Formula & Case & Method & Remark & Result \\
\hline
a Ge dangling bond (backed by two Si and one Ge) near the interface of SiO2 on relaxed Si0.5Ge0.5(001) & 0.9 Å into the Si0.5Ge0.5 from interface 1, total charge 0, reaction: Ge-H → bare Ge + H in a nearby bond & r2SCAN + harmonic transition-state theory & one path at one site in one model; only H's modes are counted, with one too many at the saddle; no tunnelling; the same calculation in HSE06 missed its lab check & ratio of forward rate constants for H and D, k$_{f}$(H)/k$_{f}$(D), at 125 °C 1.2; ratio of forward rate constants for H and D, k$_{f}$(H)/k$_{f}$(D), at 400 °C 1.1 \\
an O vacancy near the interface of amorphous Al2O3 on SnO(001) & 2.7 Å into the SnO from interface 1, total charge 0, reaction: the O vacancy + H2 → 2 H on its cations & r2SCAN+rVV10 + harmonic transition-state theory & one path at one site in one model; only H's modes are counted; no tunnelling; not checked against measurements & ratio of forward rate constants for H and D, k$_{f}$(H)/k$_{f}$(D), at 125 °C 3.9; ratio of forward rate constants for H and D, k$_{f}$(H)/k$_{f}$(D), at 400 °C 2.7; reverse H/D kinetic isotope effect at 125 °C 1.7; reverse H/D kinetic isotope effect at 400 °C 1.5 \\
near-interface oxygen vacancy in a-HfO$_{2}$/a-SiO$_{2}$ & 0.6 Å into the amorphous HfO2 from interface 2, total charge 0, reaction: the O vacancy + H2 → 2 H on its cations & r2SCAN + harmonic transition-state theory & one path at one site in one model; only H's modes are counted, with one too many at the saddle; no tunnelling; not checked against measurements & ratio of forward rate constants for H and D, k$_{f}$(H)/k$_{f}$(D), at 125 °C 0.9; ratio of forward rate constants for H and D, k$_{f}$(H)/k$_{f}$(D), at 400 °C 1.0; reverse H/D kinetic isotope effect at 125 °C 0.7; reverse H/D kinetic isotope effect at 400 °C 0.8 \\
a Ge dangling bond (backed by two Ge and one O) near the interface of Al2O3 on Ge(001) & 0.3 Å into the Ge from interface 2, the lower (001) face of Ge against Al2O3, total charge 0, reaction: Ge-H + H′2 → Ge-H′ + HH′ & r2SCAN + harmonic transition-state theory & one path at one site in one model; more than one step, with one saddle converged; only H's modes are counted; no tunnelling; not checked against measurements & ratio of forward rate constants for H and D, k$_{f}$(H)/k$_{f}$(D), at 125 °C 2.7; ratio of forward rate constants for H and D, k$_{f}$(H)/k$_{f}$(D), at 400 °C 2.3; reverse H/D kinetic isotope effect at 125 °C 2.7; reverse H/D kinetic isotope effect at 400 °C 2.3 \\